Computed values

hybrid DFT (HSE06) gives Mo2CSi [No. 194] a volume of 12.6 Å³/atom.